* rhombohedral Al2NiSr [#166], lead incorporated on the aluminum sublattice, site fraction 1/16: r²SCAN density of states within about 0.4 eV of the Fermi level 0.577 states/eV per atom
* orthorhombic ReTa3Se8 [#44], arsenic incorporated on the selenium sublattice (site 3 of 4), 6.25% As-doped: rVV10 density of states within about 0.4 eV of the Fermi level 0.418 states/eV per atom
* tetragonal Pd3ScIn2 [#123]: HSE density of states within about 0.4 eV of the Fermi level 0.342 states/eV per atom
* trigonal V10Si6C [#162], neutral vanadium vacancy (site 1 of 3), 34-atom host supercell: GGA-PBEsol density of states within about 0.4 eV of the Fermi level 0.670 states/eV per atom
* monoclinic InAg2Se2S [#9]: GGA-PBEsol density of states within about 0.4 eV of the Fermi level 0.494 states/eV per atom
* tetragonal MgCaBa [#107], silver incorporated on the magnesium sublattice, site fraction 1/9: r2SCAN+SOC density of states within about 0.4 eV of the Fermi level 1.015 states/eV per atom
* orthorhombic Zn7PtSr2 [#21]: HISS (remark: doubtful) density of states within about 0.4 eV of the Fermi level 0.352 states/eV per atom
* tetragonal CoYC [#131]: rMS-RPBEl density of states within about 0.4 eV of the Fermi level 0.519 states/eV per atom, spin polarisation near the Fermi level -34.46 %, largest spin moment on one atom 0.967 μB
* WC-type ZrTe, chlorine incorporated on the tellurium sublattice, site fraction 1/18: HSE12 density of states within about 0.4 eV of the Fermi level 0.238 states/eV per atom
* La2Ag3Cu2 [C2/m]: vdW-DF-C09 density of states within about 0.4 eV of the Fermi level 0.626 states/eV per atom
* monoclinic Ga3In3N4As2 [#8], neutral indium vacancy (next to 3 N), 36-atom host supercell: GGA-PBEsol density of states within about 0.4 eV of the Fermi level 0.108 states/eV per atom
* tetragonal PtMg2BaSi [#107], neutral platinum vacancy, 25-atom host supercell: mBEEF (remark: doubtful: the average over energy may be far from the value at the Fermi level itself, and can even change the other way) density of states within about 0.4 eV of the Fermi level 0.394 states/eV per atom